r²SCAN+rVV10 run on N2O on bare beta-Si3N4(0001), undissociated, 0.67 molecules/nm² (remark: the surface is metastable, as it has a lower form) finished: distortion energy of the surface on adsorption = 1.57 eV, adsorbate strain energy (distortion/interaction analysis) = 4.09 eV, interaction energy of the deformed adsorbate and surface = -8.26 eV, nonlocal vdW term of the adsorption energy = -0.22 eV, adsorption-induced change in zero-point energy = 0.07 eV, highest normal-mode wavenumber of the adsorbate in the harmonic approximation = 1403 cm^-1
r²SCAN+rVV10 run on AlMe3 adsorbed on GaN(0001), with three F for every four top Ga atoms, coverage 0.95 per nm², intact (remark: the slab has an unscreened polarization field; at best metastable, as a reacted form is lower in r2SCAN+rVV10; a bond of the surface opens) finished: distortion energy of the surface on adsorption = 2.46 eV, adsorbate strain energy (distortion/interaction analysis) = 4.05 eV, interaction energy of the deformed adsorbate and surface = -10.03 eV, nonlocal vdW term of the adsorption energy = -0.43 eV
r²SCAN+rVV10 run on atomic F adsorbed on bare 4H-SiC(11-20), surface coverage 0.93 /nm² finished: distortion energy of the surface on adsorption = 0.79 eV, interaction energy of the deformed adsorbate and surface = -6.28 eV, nonlocal vdW term of the adsorption energy = -0.06 eV, adsorption-induced change in zero-point energy = 0.07 eV, highest normal-mode wavenumber of the adsorbate in the harmonic approximation = 897 cm^-1
r²SCAN+rVV10 run on pyrrole adsorbed on Si(100)-(2×1), with one Cl on each dimer atom, undissociated, 0.85 molecules/nm² finished: distortion energy of the surface on adsorption = 0.00 eV, adsorbate strain energy (distortion/interaction analysis) = 0.00 eV, interaction energy of the deformed adsorbate and surface = -0.30 eV, nonlocal vdW term of the adsorption energy = -0.18 eV
r²SCAN+rVV10 run on AlMe2Cl adsorbed on chlorinated rutile TiO2(110), with 2.6 terminal Cl and 2.6 bridging Cl per nm², undissociated, 0.87 molecules/nm² (remark: at best metastable, as a reacted form is lower in r2SCAN+rVV10) finished: distortion energy of the surface on adsorption = 0.83 eV, adsorbate strain energy (distortion/interaction analysis) = 0.99 eV, interaction energy of the deformed adsorbate and surface = -3.52 eV, nonlocal vdW term of the adsorption energy = -0.50 eV
r²SCAN+rVV10 run on acetone adsorbed on bare C54-TiSi2(001), coverage 0.64 per nm², intact (remark: the thin slab distorts; the surface is metastable, as it has a lower form) finished: distortion energy of the surface on adsorption = 0.25 eV, adsorbate strain energy (distortion/interaction analysis) = 2.98 eV, interaction energy of the deformed adsorbate and surface = -5.44 eV, nonlocal vdW term of the adsorption energy = -0.37 eV
r²SCAN+rVV10 run on SiH4 on m-HfO2(-111) bearing 2.3 singly coordinated OH, 2.3 bridging OH and 2.3 molecular H2O per nm², undissociated, 0.76 molecules/nm² finished: distortion energy of the surface on adsorption = 0.03 eV, adsorbate strain energy (distortion/interaction analysis) = 0.02 eV, interaction energy of the deformed adsorbate and surface = -0.43 eV, nonlocal vdW term of the adsorption energy = -0.21 eV, adsorption-induced change in zero-point energy = 0.05 eV, highest normal-mode wavenumber of the adsorbate in the harmonic approximation = 2290 cm^-1
r²SCAN+rVV10 run on TaBr5-adsorbed α-cristobalite SiO2 (101) surface, 4.9 single silanol groups/nm², undissociated, 0.61 molecules/nm² finished: distortion energy of the surface on adsorption = 0.18 eV, adsorbate strain energy (distortion/interaction analysis) = 0.37 eV, interaction energy of the deformed adsorbate and surface = -1.66 eV, nonlocal vdW term of the adsorption energy = -0.50 eV, adsorption-induced change in zero-point energy = 0.01 eV, highest normal-mode wavenumber of the adsorbate in the harmonic approximation = 269 cm^-1